Computed values

Calculations on Si(OSiH3)2F-OSiH3 + NH2OH(aq) (Si–O cleavage, attack via the etchant's O, SiO2 cluster model) (associative attack at 1 molar etchant, with 3 more water molecules included explicitly) with LC-ωPBE-D3(BJ)/SMD//B3LYP-D4 (remark: this method missed its lab check; the change with temperature is unreliable) yield a log10 of the reaction rate per bond in 1/s from the Eyring equation at 80 °C with 1 M etchant of -0.1.
With DFT-r2SCAN, we obtain for α-Ga2O3 (R-3c) with H at 2.08% of the O positions and a dopant density of 1.3 × 10²¹ /cm³ (periodic arrangement of neutral dopant atoms, cell size and shape as in the undoped r2SCAN bulk) (remark: the same calculation in HSE06 missed its lab check) a spin–orbit coupling (SOC) correction to the optical mass for rigid-band filling of the pure host to the same electron density of 0.0 %.
Calculations on the bond scission of adsorbed Al(C2H5)2F that gives Al(C2H5)F* and C2H5* on the Al-terminated (10-11) surface of Ni2Al3 with harmonic transition-state theory on RPBE//rev-vdW-DF2 yield a log₁₀ of the forward rate constant kf (s⁻¹) at 200 °C of 7.6, a log₁₀ of the forward rate constant kf (s⁻¹) at 300 °C of 8.4, a log₁₀ of the forward rate constant kf (s⁻¹) at 400 °C of 8.9, a log10 of the backward rate constant in site⁻¹ s⁻¹ at 300 °C and unit coverages of 5.5 and a log10 of the reactive sticking probability at 300 °C of -0.8.
Calculations on the second transition state in the aqueous cleavage of the Si-O bond of Si(CH2Cl)(CH3)2-OSiH3 (a cluster model of a silylated oxide or low-k film) by OH⁻ (3 further explicit waters, etchant at 1 mol/L, associative path; at this point: Si-O breaks) with ωB97M-V/SMD//B3LYP-D4 yield a Si–O(leaving group) Wiberg bond index of 0.14, an IAO charge on the central Si atom of 1.53 e and a leaving-oxygen IAO charge of -1.07 e.
Calculations on a Ga atom (with a share of the trapped electrons; neighbours O at 1.91, 1.93 and 1.98 Å; nearest metal Zn at 2.46 Å; 1.99 Å from the defect) at an O vacancy holding one H (charge -1; as H on metal; the missing O was bonded to 1 In, 2 Ga and 1 Zn; nearest metals Zn at 1.6 Å, Ga at 2.0 Å, Ga at 2.1 Å, In at 2.5 Å and Ga at 2.9 Å) in amorphous InGaZnO_x (In/Ga/Zn molar ratio 2/3/1) with r2SCAN ΔSCF (remark: not checked against measurements; a learned potential made the glass; it may ionize in a larger cell; metals trap two of the electrons, and in HSE06 such forms are almost never as stable as charge +1; without the cell's charged background, about 0.2 eV higher per unit of positive charge) yield a XPS chemical shift ΔEb of the Ga 2p level relative to its mean in the defect-free film of -0.82 eV.
Calculations on polar orthorhombic (Pca21) Hf0.5Zr0.5O2 with Al on 6.25% of the cation sites and Ta on 6.25% of the cation sites (clamped to the polar phase's (001) plane at +2% biaxial strain, in its own lowest orientation, one quasi-random Hf14Zr14Al2Ta2O64 cell) with r2SCAN+rVV10 (remark: not checked against measurements) yield a shortest pseudocubic lattice parameter of 4.952 Å, an intermediate edge length of the pseudocubic cell of 5.098 Å and a length of the longest pseudocubic cell edge of 5.357 Å.
Calculations on the sodium interstitial in cubic ordered AlSb0.125As0.875 in F-43m (atomically ordered alloy) with r2SCAN with HSE06 band edges (remark: a lower state may be missing) yield a most positive stable charge of 1 e and a lowest charge state that is stable of 0.00 e.
With DFT-r2SCAN, we obtain for vacancy-assisted rhenium migration in hexagonal Ti2AlN in P63/mmc (substituting for Al, as a complex with a vacant Al site) (remark: this method missed its lab check; diffusion in real samples may be far faster) an Ea for diffusion, equilibrium cv, vs. bulk Al of 4.46 eV.
With DFT-r2SCAN, we obtain for boundary diffusion of Ru in fcc Cu along the Σ11 (113)[1-10] symmetric tilt boundary (remark: this method missed its lab check) an excess energy of Ru on a substitutional site over the most favorable Ru configuration there of 0.00 eV and an energy of substitutional Ru paired with an Cu-site vacancy, relative to the lowest-energy Ru state there of 0.95 eV.
Calculations on the aqueous oxidation of the Si-H bond of SiH2(SiH3)-H (a cluster model of silicon) by H2O2 with HCl (3 further explicit waters, etchant at 1 mol/L, its parts already together, one-step oxidation) with ωB97M-V/C-PCM//B3LYP-D4 (remark: this method missed its lab check; probably too high, as this functional overestimates saddles with a long O-O bond) yield a Gibbs free energy of activation ΔG‡ at 25 °C for the greatest climb from the reactants or any previously reached minimum of 143.4 kJ/mol and a base-10 logarithm of the per-bond Eyring rate in s⁻¹ at 25 °C and a pre-associated etchant concentration of 1 mol L⁻¹ of -12.3.
With harmonic transition-state theory on RPBE//rev-vdW-DF2, we obtain for the reaction Ti(CH3)2(Cp)* → Ti(CH3)(Cp)* + CH3* on Si/Ti-terminated Ti5Si3(0001) (remark: the program warned about an electronic state; the barrier may be far too high, as the path may not begin at the reactant's lowest pose) a log₁₀ of the forward rate constant kf (s⁻¹) at 200 °C of 7.0, a log₁₀ of the forward rate constant kf (s⁻¹) at 300 °C of 7.9, a log₁₀ of the forward rate constant kf (s⁻¹) at 400 °C of 8.6 and a log10 of the backward rate constant in site⁻¹ s⁻¹ at 300 °C and unit coverages of 2.2.
Calculations on the etch step *RuF3 + *F → RuF4(g) (the Ru is an adatom, and takes F from the terrace) on RuAl(110), terrace coverage 9.0 F/nm² (A = 1.00 nm² per surface cell) with r2SCAN+rVV10 (remark: not checked against measurements; other bonds change too; r2SCAN+rVV10's magnetism here may be an artefact; the open-shell product is less sure) yield a desorption energy of the gaseous product from its lowest adsorbed form found of 4.05 eV.
With r2SCAN-D4//ωB97X-D3(BJ), we obtain for the gas-phase dissociation GaCl2(iPr-amd) → GaCl2 + iPr-amd (iPr-amd: N,N'-diisopropylacetamidinato) (remark: not checked against measurements) a bond dissociation energy at 0 K of 4.06 eV.
With r2SCAN+rVV10, we obtain for polar orthorhombic (Pca21) HfO2 with N on 3.12% of the anion sites and compensating vacancies on 1.56% of the O sites ((111) thin film, ε_biaxial = 0%, Hf32O61N2 supercell, coherent switching via Pbcm with oxygen passing through the cation layers) (remark: not checked against measurements) an energy barrier to polarisation reversal, ΔEb of 184.7 meV per formula unit, an energy of the switched state relative to the initial state, with the dopant sites unchanged of 22.0 meV per formula unit, a half the switched polarization along c of 67.5 μC/cm2 and an out-of-plane component of the spontaneous polarization (Ps) of 39.4 μC/cm2.
Calculations on a defect pair of a substitutional oxygen impurity at the selenium site and a tungsten vacancy defect in 2H-tungsten(IV) selenide in P63/mmc (2H polytype, at the measured lattice, charge -1, Cs symmetry, atom: the defect's O, with 2 W as neighbours) with DFT-r2SCAN (remark: the ground state's spin is unsure) yield an Einstein frequency along the stiffest axis (all other atoms fixed) of 587 cm⁻¹, a ν̃_E (intermediate-stiffness axis, all other atoms fixed) of 456 cm⁻¹ and an Einstein wavenumber along the softest principal axis (all other atoms fixed) of 300 cm⁻¹.
Calculations on a bilayer of HfSSe (Se-Hf-S from the bottom) on ZrS2 midway between AbC AbC and AbC BcA stacking (sites lettered from the bottom, anions in capitals, strained to a common lattice) with rev-vdW-DF2 (remark: not checked against measurements) yield an electrostatic potential step Δφ across the slab (vacuum above minus below) of 66.9 mV.